Simulation summary

Within r2SCAN+rVV10, Cs2TeI6 (cesium hexaiodotellurate(IV)) in Fm-3m, No. 225 is found to have a B/G of 1.90, a P-wave velocity VP of 2.23 km/s, a S-wave velocity VS of 1.24 km/s, a Debye velocity of 1.38 km/s, a Debye temperature TD of 116 K and a κL,min of 0.21 W/mK. CaCu4Ga6 in P-6m2, No. 187 was studied in r²SCAN, where its unscreened intraband plasma energy equals 5.43 eV, its lowest principal unscreened plasma frequency equals 5.03 eV, its position of the lowest plasmon resonance equals 13.72 eV, its −ε′/ε″ (633 nm) equals 0.74, its solar-weighted absorptance of an optically thick sample equals 25 % and its daylight transmission at 10 nm thickness equals 17 %. LaNi5Sn2 in Immm, No. 71 was studied in r²SCAN, where its N(EF) equals 0.86 per eV per atom. Within r2SCAN+rVV10, I2S2Sn3 in C2/m, No. 12 is found to have a mh* (22° from c*) of 0.24 mₑ, a mh* at 4° from [10−1] of 0.42 mₑ and a hole effective mass along b of 0.51 mₑ. C4K3N4O2Tc in P-1, No. 2 was studied in r²SCAN, where its elastic constant C44 equals 9.7 GPa, its elastic constant C55 equals 9.1 GPa, its elastic constant C66 equals 6.9 GPa, its elastic constant C14 equals -1.5 GPa, its elastic constant C15 equals 2.8 GPa and its elastic constant C16 equals 3.0 GPa. ordered Mg0.5Zn0.5Cu in Fm-3m, No. 225 was studied in r²SCAN, where its elastic constant C11 equals 120 GPa, its elastic constant C12 equals 93.5 GPa and its elastic constant C44 equals 79.6 GPa. NbPt2Sn2Y in Pmn2_1, No. 31 was studied in r²SCAN, where its Vzz at the Y nucleus equals 2.12 ×10²¹ V/m², its asymmetry parameter η of the Y EFG tensor equals 0.87, its Vzz at the Nb nucleus equals 1.96 ×10²¹ V/m², its asymmetry parameter η of the Nb EFG tensor equals 0.92, its magnitude of e²qQ/h at the Nb site equals 15.1 MHz and its position of the highest-frequency peak in the niobium NQR spectrum equals 2.34 MHz. Within r2SCAN+U, Cs3O8P2Pu in C2/m, No. 12 is found to have an average Bader volume of Cs of 33.2 Å^3, an average Bader volume of Pu of 18.8 Å^3, an average Bader volume of P of 2.8 Å^3 and an average Bader volume of O of 16.9 Å^3.